Relaxed structures from a DFT study of S on O's site in ZrO2 (P21/c); at a 3-fold site of O

They can include metastable forms, forms that only their symmetry keeps from distorting, and reference structures, such as a clean host or a free molecule. Many lattices were held, and may come from another functional. Learned potentials proposed many of the starting structures, and made any amorphous part.

A supercell with the defect (47 O, 1 S and 24 Zr atoms, charge +2), relaxed in r2SCAN:
72
Lattice="-6.0151 5.2249 5.2704 -6.0151 -5.2249 5.2704 3.43 0 10.5114" pbc="T T T"
O -3.482 0.741 3.321
Zr -1.704 -0.156 3.836
Zr -4.625 2.388 4.126
Zr -4.627 -2.796 4.152
O -2.882 -1.749 4.367
O -1.099 1.266 5.176
O -5.702 3.89 5.322
O -5.767 -1.266 5.368
O -0.601 -1.258 5.406
O -3.905 1.683 6.018
O -3.893 -3.489 6.07
Zr -2.169 -2.42 6.354
Zr -7.189 2.604 6.386
Zr -2.2 2.82 6.376
Zr -5.058 0.148 6.79
Zr 0.043 0.223 6.837
O -3.347 -0.895 7.064
O -6.755 -3.941 7.755
O -6.634 1.261 7.818
O -1.535 1.335 7.796
O -6.199 -1.393 8.004
O -1.047 -1.369 8.037
O -6.363 3.838 7.992
O -4.404 -4.365 8.662
O -4.334 0.886 8.692
O 0.84 0.962 8.684
O -9.52 0.827 8.752
Zr -7.774 -0.234 9.016
Zr -2.644 -0.223 8.987
Zr 2.63 -0.098 8.959
Zr -5.539 -2.836 9.416
Zr -5.545 2.373 9.447
O -8.904 -1.824 9.66
O -3.844 -1.745 9.703
O -3.875 3.531 9.739
O -7.116 1.262 10.42
O -2.038 1.294 10.408
O -1.572 -1.261 10.637
O -6.642 -1.273 10.663
S 1.118 -0.468 11.032
O -4.782 -3.527 11.316
O -4.801 1.734 11.344
O 0.224 1.897 11.437
Zr -3.109 -2.399 11.628
Zr -3.099 2.899 11.631
Zr -11.136 0.218 12.019
Zr -1.093 0.295 12.021
Zr -5.986 0.217 12.063
O -9.442 -0.921 12.342
O -4.263 -0.869 12.367
O -4.271 4.328 12.446
O -2.376 -3.859 13.034
O -7.578 1.325 13.05
O -2.483 1.415 13.077
O -1.925 -1.306 13.248
O -1.872 3.914 13.239
O -7.093 -1.338 13.283
O -5.231 0.929 14.019
Zr -8.683 -0.23 14.25
Zr -3.526 -0.241 14.28
Zr -6.43 -2.8 14.706
Zr -6.527 2.343 14.692
O -4.693 -1.732 14.987
O -4.77 3.569 15.093
O -2.736 -3.882 15.651
O -2.81 1.245 15.67
O -7.999 1.269 15.679
O -7.539 -1.235 15.889
O -5.662 1.848 16.686
Zr -3.943 -2.389 16.894
Zr -6.802 0.214 17.32
O -5.04 -0.787 17.562

A supercell with the defect (47 O, 1 S and 24 Zr atoms, charge +2), relaxed in HSE06:
72
Lattice="-6.0151 5.2249 5.2704 -6.0151 -5.2249 5.2704 3.43 0 10.5114" pbc="T T T"
O -3.468 0.753 3.299
Zr -1.707 -0.155 3.842
Zr -4.625 2.388 4.131
Zr -4.626 -2.797 4.158
O -2.902 -1.723 4.397
O -1.086 1.27 5.167
O -5.711 3.881 5.33
O -5.781 -1.269 5.377
O -0.615 -1.257 5.415
O -3.881 -3.513 6.049
O -3.889 1.654 5.994
Zr -2.173 -2.42 6.354
Zr -7.184 2.596 6.379
Zr -2.206 2.82 6.376
Zr -5.053 0.145 6.793
Zr 0.05 0.226 6.839
O -3.365 -0.923 7.092
O -6.742 -3.944 7.751
O -6.622 1.257 7.806
O -1.523 1.331 7.788
O -6.213 -1.392 8.014
O -1.059 -1.371 8.042
O -6.39 3.83 8.002
O -4.392 -4.346 8.645
O -9.503 0.86 8.724
O -4.321 0.904 8.672
O 0.846 0.97 8.675
Zr -7.779 -0.235 9.014
Zr -2.645 -0.226 8.986
Zr 2.626 -0.096 8.956
Zr -5.534 -2.835 9.417
Zr -5.539 2.369 9.45
O -8.927 -1.796 9.689
O -3.855 -1.726 9.726
O -3.89 3.55 9.762
O -7.105 1.265 10.412
O -2.027 1.295 10.403
O -1.577 -1.259 10.642
O -6.657 -1.274 10.67
S 1.123 -0.482 11.026
O -4.771 -3.54 11.301
O -4.792 1.719 11.327
O 0.234 1.885 11.411
Zr -3.11 -2.396 11.625
Zr -3.105 2.903 11.632
Zr -11.135 0.22 12.023
Zr -1.089 0.303 12.017
Zr -5.983 0.216 12.063
O -9.462 -0.948 12.369
O -4.272 -0.886 12.383
O -4.279 4.317 12.459
O -2.369 -3.861 13.03
O -7.567 1.321 13.042
O -2.468 1.416 13.07
O -1.882 3.919 13.245
O -7.107 -1.339 13.288
O -1.931 -1.302 13.252
O -5.224 0.934 13.995
Zr -8.689 -0.235 14.25
Zr -3.528 -0.244 14.273
Zr -6.425 -2.798 14.708
Zr -6.52 2.335 14.685
O -4.701 -1.714 15.004
O -4.773 3.573 15.096
O -2.729 -3.889 15.647
O -2.8 1.245 15.663
O -7.986 1.271 15.671
O -7.552 -1.237 15.895
O -5.644 1.821 16.652
Zr -3.95 -2.386 16.894
Zr -6.802 0.218 17.322
O -5.06 -0.814 17.589

A supercell with the defect (47 O, 1 S and 24 Zr atoms, charge +2), relaxed in PBEsol:
72
Lattice="-6.0151 5.2249 5.2704 -6.0151 -5.2249 5.2704 3.43 0 10.5114" pbc="T T T"
O -3.479 0.747 3.315
Zr -1.703 -0.158 3.837
Zr -4.627 2.379 4.127
Zr -4.629 -2.803 4.156
O -2.895 -1.735 4.387
O -1.097 1.268 5.176
O -5.706 3.892 5.327
O -5.774 -1.265 5.37
O -0.604 -1.256 5.407
O -3.899 1.677 6.012
O -3.89 -3.495 6.065
Zr -2.169 -2.412 6.355
Zr -7.186 2.614 6.378
Zr -2.2 2.829 6.376
Zr -5.061 0.157 6.79
Zr 0.04 0.23 6.837
O -3.358 -0.903 7.077
O -6.749 -3.939 7.759
O -6.634 1.262 7.813
O -1.535 1.336 7.795
O -6.202 -1.392 8.006
O -1.052 -1.371 8.037
O -6.376 3.837 7.995
O -4.397 -4.359 8.658
O -9.51 0.839 8.743
O -4.331 0.892 8.687
O 0.842 0.966 8.68
Zr -7.769 -0.241 9.015
Zr -2.645 -0.229 8.987
Zr 2.63 -0.105 8.96
Zr -5.54 -2.842 9.416
Zr -5.547 2.367 9.448
O -8.916 -1.812 9.674
O -3.849 -1.74 9.712
O -3.881 3.535 9.745
O -7.115 1.263 10.419
O -2.037 1.294 10.407
O -1.572 -1.264 10.636
O -6.646 -1.271 10.663
S 1.109 -0.452 11.004
O -4.78 -3.527 11.313
O -4.798 1.732 11.34
O 0.247 1.864 11.422
Zr -3.108 -2.395 11.629
Zr -3.098 2.906 11.631
Zr -11.14 0.223 12.021
Zr -1.097 0.293 12.02
Zr -5.989 0.224 12.063
O -9.452 -0.928 12.352
O -4.269 -0.874 12.372
O -4.275 4.329 12.446
O -2.374 -3.858 13.037
O -7.578 1.324 13.049
O -2.481 1.415 13.074
O -1.928 -1.307 13.249
O -1.874 3.912 13.242
O -7.097 -1.339 13.283
O -5.23 0.926 14.011
Zr -8.681 -0.236 14.25
Zr -3.527 -0.248 14.278
Zr -6.433 -2.808 14.704
Zr -6.527 2.334 14.691
O -4.702 -1.727 14.995
O -4.762 3.55 15.085
O -2.737 -3.884 15.654
O -2.806 1.246 15.667
O -7.998 1.264 15.682
O -7.538 -1.24 15.892
O -5.656 1.839 16.676
Zr -3.936 -2.385 16.892
Zr -6.805 0.22 17.324
O -5.055 -0.807 17.576

A supercell with the defect (47 O, 1 S and 24 Zr atoms, charge +2), relaxed in RPBE:
72
Lattice="-6.0151 5.2249 5.2704 -6.0151 -5.2249 5.2704 3.43 0 10.5114" pbc="T T T"
O -3.495 0.723 3.344
Zr -1.703 -0.162 3.83
Zr -4.623 -2.797 4.148
Zr -4.627 2.386 4.127
O -2.86 -1.779 4.334
O -1.111 1.26 5.181
O -5.694 3.901 5.319
O -5.753 -1.26 5.361
O -0.587 -1.258 5.399
O -3.922 1.712 6.043
O -3.908 -3.459 6.096
Zr -2.166 -2.417 6.355
Zr -7.196 2.616 6.392
Zr -2.196 2.824 6.375
Zr -5.062 0.155 6.791
Zr 0.039 0.226 6.835
O -3.327 -0.863 7.032
O -6.767 -3.939 7.756
O -6.647 1.268 7.828
O -1.546 1.34 7.801
O -6.187 -1.395 7.996
O -1.035 -1.371 8.032
O -6.348 3.843 7.985
O -4.421 -4.392 8.685
O -4.35 0.862 8.717
O 0.835 0.956 8.691
O -9.538 0.794 8.783
Zr -7.773 -0.238 9.017
Zr -2.643 -0.226 8.985
Zr 2.634 -0.099 8.961
Zr -5.542 -2.841 9.412
Zr -5.549 2.372 9.449
O -8.886 -1.851 9.633
O -3.826 -1.773 9.673
O -3.858 3.506 9.713
O -7.128 1.255 10.428
O -2.048 1.291 10.412
O -1.562 -1.259 10.634
O -6.628 -1.272 10.658
S 1.118 -0.448 11.028
O -4.795 -3.506 11.332
O -4.815 1.755 11.367
O 0.225 1.896 11.459
Zr -3.109 -2.397 11.629
Zr -3.095 2.901 11.631
Zr -11.139 0.221 12.017
Zr -1.096 0.289 12.027
Zr -5.989 0.221 12.065
O -9.423 -0.894 12.313
O -4.25 -0.847 12.346
O -4.261 4.345 12.425
O -2.382 -3.854 13.035
O -7.59 1.329 13.056
O -2.494 1.416 13.082
O -1.916 -1.311 13.247
O -1.863 3.908 13.236
O -7.079 -1.341 13.28
O -5.241 0.917 14.047
Zr -8.679 -0.233 14.249
Zr -3.524 -0.243 14.283
Zr -6.433 -2.806 14.706
Zr -6.532 2.345 14.697
O -4.684 -1.749 14.969
O -4.762 3.56 15.083
O -2.744 -3.876 15.653
O -2.824 1.248 15.675
O -8.009 1.264 15.685
O -7.525 -1.234 15.887
O -5.683 1.883 16.726
Zr -3.937 -2.386 16.892
Zr -6.801 0.218 17.32
O -5.025 -0.764 17.536
